DFT results

Q: What does vdW-DF-C09 give for CdHgSTe (space group P3m1) (-1.5% biaxial strain in the (0001) plane, other dimensions held)?
A: The strain energy is 4.598 meV atom⁻¹ and the mean in-plane stress (negative in compression) is -1.784 GPa.

Task: estimate the WC result for rock-salt CaTe (space group Fm-3m) (+1% uniaxial deformation along [001]).
Answer: strain energy 0.833 meV atom⁻¹ and uniaxial stress (tension positive) 0.845 GPa

Task: estimate the DFT-PBEsol result for luzonite-type Ga3InAs4 ((001) biaxial strain, ε = -1.2%).
Answer: strain energy 2.253 meV atom⁻¹ and mean in-plane stress (negative in compression) -1.273 GPa

Q: What does DFT (LDA) give for WS2 (space group P6_3/mmc) ((0001) biaxial strain, ε = -1%)?
A: The strain energy is 3.649 meV atom⁻¹ and the mean in-plane stress (negative in compression) is -3.292 GPa.

Q: What does DFT-r2SCAN give for AlB3Sb4 (space group P-43m) ([001]–[110] shear strain: +2.25%)?
A: The strain energy is 2.309 meV atom⁻¹ and the shear stress is 1.565 GPa.

Task: estimate the PW91 result for AlGaIn2SbAs3 (space group Pmm2) (+2% uniaxial deformation along [010]).
Answer: strain energy 2.189 meV atom⁻¹ and uniaxial stress (tension positive) 1.353 GPa

Task: estimate the DFT-PBEsol result for La2Se2HI (space group Pmm2) ((100) biaxial strain, ε = -1%).
Answer: strain energy 1.381 meV atom⁻¹ and mean in-plane stress (negative in compression) -0.826 GPa

Q: What does DFT-PBEsol give for Nb2O5 (space group Pmmn) (-1% uniaxial strain along [001])?
A: The strain energy is 1.039 meV atom⁻¹ and the uniaxial stress (tension positive) is -2.536 GPa.

Task: estimate the DFT (LDA) result for Pb4S2SeTe (space group Pm) (+1.5% biaxial strain in the (100) plane).
Answer: strain energy 2.720 meV atom⁻¹ and mean in-plane stress (negative in compression) 1.030 GPa

Q: What does PET-OMat-S (machine-learned potential) give for SnZnSeTe (space group Pm) (-3% biaxial strain in the (001) plane)?
A: The strain energy is 9.610 meV atom⁻¹ and the mean in-plane stress (negative in compression) is -1.762 GPa.

Task: estimate the DFT-PBE result for Al2Sc2InYN6 (space group C2) (-1.6% uniaxial deformation along [010]).
Answer: strain energy 3.142 meV atom⁻¹ and uniaxial stress (tension positive) -5.337 GPa

Q: What does GFN1-xTB (tight binding) give for SnSi2Ge3 (space group C222) ((001) biaxial strain, ε = +1%)?
A: The strain energy is 1.479 meV atom⁻¹ and the mean in-plane stress (negative in compression) is 0.960 GPa.

Task: estimate the DFT-r2SCAN result for Ta3VN4O4 (space group Cm) (-3% uniaxial strain along [010]).
Answer: strain energy 10.39 meV atom⁻¹ and uniaxial stress (tension positive) -8.182 GPa

Task: estimate the MACE-MPA-0 (machine-learned potential) result for Ga3In4P2As5 (space group R3m) ((0001) biaxial strain, ε = +1.2%).
Answer: strain energy 2.616 meV atom⁻¹ and mean in-plane stress (negative in compression) 1.304 GPa

Task: estimate the SevenNet-l3i5+D3(BJ) (machine-learned potential) result for CdZnS2 (space group P3m1) (+2% uniaxial strain along [0001]).
Answer: strain energy 2.461 meV atom⁻¹ and uniaxial stress (tension positive) 1.806 GPa

Q: What does DFT-PBEsol give for Zn2SeTe (space group P2) ((100) biaxial strain, ε∥ = +2.4%, ε⊥ = 0)?
A: The strain energy is 11.25 meV atom⁻¹ and the mean in-plane stress (negative in compression) is 3.145 GPa.